Simulation summary

Crystal & Symmetry & Method & Remark & Formation energy [eV per atom] \\
\hline
trigonal Bi$_{4}$Hg$_{3}$CdAs$_{4}$ & P3m1 & HSE06 & - & 0.07 \\
Zr2S3Se & Pm & rVV10 & - & -1.61 \\
monoclinic H$_{2}$Sn$_{2}$SOI$_{2}$ & Cm & r2SCAN & doubtful: it includes the strain energy of another functional's geometry & -0.66 \\
orthorhombic PdTeSe & Pmn2$_{1}$ & PBEsol & - & -0.30 \\
trigonal Al$_{3}$PSb$_{2}$ & P3m1 & LAK & doubtful: it includes the strain energy of another functional's geometry & -0.31 \\
rhombohedral SnSrS$_{2}$ & R-3m & r2SCAN & - & -1.39 \\
hexagonal Rh$_{5}$Mg & P-62m & LDA & - & -0.09 \\
rhombohedral BiMgNa & R-3m & PET-MAD-S 1.6 (machine-learned potential) & - & -0.51 \\
trigonal PbMg$_{2}$S$_{3}$ & P-3m1 & PBEsol & - & -1.14 \\
tetragonal Pt$_{3}$Hf$_{5}$ & P-4m2 & r²SCAN-L & - & -0.69 \\
Na2MgZrSe4 & P2/m & r2SCAN & - & -1.52 \\
orthorhombic W$_{2}$ZrTiN$_{4}$ & Amm2 & r2SCAN & - & -1.10 \\
Zr4InAl & P-6m2 & PET-OMat-S (machine-learned potential) & - & -0.30 \\
orthorhombic NbTl$_{3}$O$_{4}$ & Imm2 & MACE-MPA-0 (machine-learned potential) & - & -1.67 \\
monoclinic AlAgSeTe & Cc & rev-vdW-DF2 & - & -0.45 \\
orthorhombic GaIn$_{4}$P$_{3}$Sb$_{2}$ & Imm2 & HSE06 & doubtful: it includes the strain energy of another functional's geometry & -0.25 \\
rhombohedral NiCoIn$_{2}$Sb$_{2}$ & R3m & N12 & - & -0.20 \\
tetragonal TiTlAuAg$_{2}$Se$_{4}$ & P-42m & r2SCAN & - & -0.54 \\
LiCuC2 & P4/mmm & RPA@r²SCAN & - & 0.24 \\
tetragonal Au$_{5}$Sc & P4/mmm & r2SCAN & - & -0.42 \\
Sr5LaMg2Ag4 & I4/mmm & rMS-RPBEl & doubtful: it includes the strain energy of another functional's geometry & -0.13 \\
cubic HfScBa$_{2}$O$_{6}$ & Fm-3m & r2SCAN & - & -3.42 \\
triclinic InScCs$_{2}$I$_{4}$Br$_{2}$ & P-1 & r2SCAN & - & -1.68 \\
SnGe2SiSe8 & P-4 & MACE-MPA-0 (machine-learned potential) & - & -0.32 \\